[HISS] RuCu3Al4 (P4/mmm) (remark: without LO-TO splitting): highest zone-center phonon frequency = 415 cm-1
[PET-OMat-S (machine-learned potential)] rhombohedral Sn₄PbSi₃ (R3m, #160), at the lattice parameters of Sn₄GeSi₃ (remark: without LO-TO splitting): highest zone-center phonon frequency = 450 cm-1
[revPBE0] orthorhombic BeHgMnTe₃ (Imm2, #44) (remark: not the ground state; without LO-TO splitting): highest zone-center phonon frequency = 434 cm-1
[rVV10] trigonal Pt₃SSe₂Te₃ (P3m1, #156), uniaxially strained by +3% along [11̄00], zero transverse strain (remark: without LO-TO splitting): highest zone-center phonon frequency = 248 cm-1
[DFT (r2SCAN)] tetragonal FeCd₂Ag (P4/mmm, #123) (remark: doubtful: the differences between the cells may be largely numerical noise or rounding; without LO-TO splitting): highest zone-center phonon frequency = 189 cm-1
[DFT-PBEsol] rhombohedral Hg₂Cd₃S₄Se (R3m, #160) (remark: without LO-TO splitting): highest zone-center phonon frequency = 288 cm-1
[MACE-MPA-0 (machine-learned potential)] Ba2SrGa2 (P-3m1) (remark: without LO-TO splitting): highest zone-center phonon frequency = 120 cm-1
[DFT-PBEsol] Ti4TaRh3 (P4/mmm) (remark: without LO-TO splitting): highest zone-center phonon frequency = 293 cm-1